a (10-13)-oriented hexagonal Mn2Ni3Ga surface [P63/mmc, No. 194] was studied in DFT (r2SCAN), where its surface energy σ equals 1.91 J/m2. a (10-10)-oriented trigonal GeSi11C12 surface [P31m, No. 157] was studied in DFT (r2SCAN), where its surface energy σ equals 2.83 J/m2.